DFT results

Calculations on Ba2CrUS6 [C2/m] with DFT (r2SCAN) yield an electron density of states mass of 5.7 m_e, an effective density of conduction states at 300 K of 3.5e+20 per cm³, a distance to the next conduction band of its spin of 0.03 eV, a hole mass of 3.4 m_e, a hole density of states mass of 4.1 m_e and an effective density of valence states at 300 K of 2.1e+20 per cm³.